Computed values

At the r2SCAN+rVV10 level, cubic Y$_3$Se$_4$ in #221 shows a spin polarization of the current (negative for minority spin) of 0.00 %, a root-mean-square Fermi speed ⟨v_F²⟩^(1/2) of 8.11 10⁵ m/s, a min. plasma freq. over all directions of 3.73 eV, a resistivity × mean free path (ρλ) of 28.8 10⁻¹⁶ Ω m², a minimum ρλ over the transport axes of 28.8 10⁻¹⁶ Ω m² and a resistivity–mean free path product along the least favorable axis of 28.8 10⁻¹⁶ Ω m².
According to r2SCAN, orthorhombic HoScNi in #62 has a spin polarization of the current (negative for minority spin) of 0.00 %, a min. plasma freq. over all directions of 2.05 eV, a largest principal plasma frequency of 2.96 eV, a resistivity × mean free path (ρλ) of 20.2 10⁻¹⁶ Ω m², a minimum ρλ over the transport axes of 14.4 10⁻¹⁶ Ω m² and a resistivity–mean free path product along the least favorable axis of 25.7 10⁻¹⁶ Ω m².
According to r2SCAN, KBaSnNb3O9 in P3m1 has a spin polarization of the current (negative for minority spin) of 0.00 %, a min. plasma freq. over all directions of 3.17 eV, a largest principal plasma frequency of 3.55 eV, a resistivity × mean free path (ρλ) of 22.8 10⁻¹⁶ Ω m², a minimum ρλ over the transport axes of 21.7 10⁻¹⁶ Ω m² and a resistivity–mean free path product along the least favorable axis of 25.5 10⁻¹⁶ Ω m².
At the r2SCAN+rVV10 level, cubic LiSb$_2$Se$_4$ in #227 shows a spin polarization of the current (negative for minority spin) of 0.00 %, a root-mean-square Fermi speed ⟨v_F²⟩^(1/2) of 2.77 10⁵ m/s, a min. plasma freq. over all directions of 2.41 eV, a resistivity × mean free path (ρλ) of 25.3 10⁻¹⁶ Ω m², a minimum ρλ over the transport axes of 25.3 10⁻¹⁶ Ω m² and a resistivity–mean free path product along the least favorable axis of 25.3 10⁻¹⁶ Ω m².
At the r2SCAN level, hexagonal Nb$_3$S$_4$ in #176 shows a spin polarization of the current (negative for minority spin) of 0.00 %, a min. plasma freq. over all directions of 0.86 eV, a largest principal plasma frequency of 2.73 eV, a resistivity × mean free path (ρλ) of 40.7 10⁻¹⁶ Ω m², a minimum ρλ over the transport axes of 18.1 10⁻¹⁶ Ω m² and a resistivity–mean free path product along the least favorable axis of 108.6 10⁻¹⁶ Ω m².
At the r2SCAN level, cubic ThScRu$_4$ in #216 shows a spin polarization of the current (negative for minority spin) of 0.00 %, a min. plasma freq. over all directions of 3.00 eV, a largest principal plasma frequency of 3.00 eV, a resistivity × mean free path (ρλ) of 20.3 10⁻¹⁶ Ω m², a minimum ρλ over the transport axes of 20.3 10⁻¹⁶ Ω m² and a resistivity–mean free path product along the least favorable axis of 20.3 10⁻¹⁶ Ω m².
At the r2SCAN level, Mg2InN in P63/mmc shows a spin polarization of the current (negative for minority spin) of 0.00 %, a min. plasma freq. over all directions of 2.03 eV, a largest principal plasma frequency of 5.80 eV, a resistivity × mean free path (ρλ) of 18.7 10⁻¹⁶ Ω m², a minimum ρλ over the transport axes of 14.1 10⁻¹⁶ Ω m² and a resistivity–mean free path product along the least favorable axis of 54.9 10⁻¹⁶ Ω m².
According to r2SCAN, orthorhombic La$_2$NiGe$_6$ in #64 has a spin polarization of the current (negative for minority spin) of 0.00 %, a min. plasma freq. over all directions of 1.45 eV, a largest principal plasma frequency of 2.59 eV, a resistivity × mean free path (ρλ) of 43.0 10⁻¹⁶ Ω m², a minimum ρλ over the transport axes of 30.1 10⁻¹⁶ Ω m² and a resistivity–mean free path product along the least favorable axis of 87.6 10⁻¹⁶ Ω m².